Computed values

According to PBE, B2 MnRh (ε_biax = +1% in the (001) plane) has a calculated electronic band gap of 0.00 eV.

At the PBEsol level, SnZn4O5 (space group R3m, rhombohedral) shows a calculated electronic band gap of 0.00 eV.

According to PBEsol, ordered RbIn0.5Ga0.5Se2 (space group I-42m, tetragonal) has a calculated electronic band gap of 1.92 eV.

According to r2SCAN, Ge2SbAlTe5 (space group P3m1, trigonal) (ε_biax = +2% in the (0001) plane) (remark: doubtful: the gap is so narrow that the bands may be crossed or inverted) has a calculated electronic band gap of 0.09 eV.